rhombohedral Fe1 Li1 O6 Sn2 (space group R3), ↑↑↓ by SCAN+rVV10 → net magnetization 0.2 μB/atom
α-O (space group C2/m), relaxed from C2/m by optB86b-vdW → net magnetization 1.0 μB/atom
NiF3 (space group Pm-3m) by r²SCAN (remark: doubtful) → net magnetization 0.2 μB/atom
rhombohedral Cr6 Fe7 (space group R-3m), biaxially strained by +2% in the (0001) plane by PBEsol (remark: doubtful) → net magnetization 0.3 μB/atom
cubic Cr4 In1 Ni1 Se8 (space group F-43m) by LDA (remark: doubtful) → net magnetization 0.8 μB/atom
trigonal Se3 Te5 V1 W3 (space group P3m1) by LDA → net magnetization 0.1 μB/atom
AlB2-type PuB2 (space group P6/mmm) by HSE06 (remark: not the ground state) → net magnetization 1.5 μB/atom
monoclinic Br1 Cl2 I1 Mn2 (space group Cm), FM configuration by optB86b-vdW+U → net magnetization 1.7 μB/atom
tetragonal Ag1 Cr1 F2 Te1 (space group P4/mmm), 120° spiral spin structure by PBEsol → net magnetization 0.0 μB/atom
CaYFe2O5 (space group P4/mmm), on the lattice of BaYFe2O5 by HSE06 → net magnetization 1.0 μB/atom
monoclinic Ba3 Ir1 O6 (space group C2/m), biaxially strained by +2.4% in the (010) plane by mBEEF → net magnetization 0.3 μB/atom
cubic Cu1 Mn1 Pd1 Pt1 (space group F-43m) by TASK (remark: not the ground state) → net magnetization 1.2 μB/atom
tetragonal Er1 Ga4 Hf2 (space group I4/mmm) by PBEsol → net magnetization 0.4 μB/atom
cubic Co1 Ge1 Ru1 Zr1 (space group F-43m) by HSEsol → net magnetization 0.2 μB/atom
monoclinic Cr1 Cu2 Na2 Te4 (space group C2/m) by r2SCAN+rVV10 → net magnetization 0.3 μB/atom
MnCo3Ga2 (space group P-3m1), at 6 GPa by TPSS → net magnetization 0.8 μB/atom
FePtPd3Ni3 (space group Pmm2) by GAM → net magnetization 0.8 μB/atom
tetragonal Cu1 Dy1 Pb1 (space group P4222) by HISS (remark: doubtful: the cells may be in different spin or electronic states, so their differences needn't come from the stated change) → net magnetization 1.8 μB/atom
tetragonal Cd2 Cu1 V1 (space group P4/mmm) by LAK → net magnetization 0.0 μB/atom
tetragonal Co1 Ni1 Rh6 (space group I4/mmm) by PBEsol (remark: doubtful) → net magnetization 0.2 μB/atom
tetragonal rutile VO2, strained +4.5% in shear between [001] and [100] by r²SCAN → net magnetization 0.3 μB/atom
orthorhombic Pt1 U1 (space group Cmcm), +3.6% biaxial strain in (001), no Poisson relaxation by PBEsol (remark: doubtful: a label or description may not fit the structure that was computed) → net magnetization 0.6 μB/atom [experiment: unstrained Pt1 U1 (CrB type, Cmcm): saturation moment per atom 0.113 μB]
LaCrCl2F4 (space group I4/mmm), spins alternating (001) planes by PBE0 → net magnetization 0.0 μB/atom
trigonal Co9 Cu1 Sn2 (space group P-3m1) by PBEsol → net magnetization 1.0 μB/atom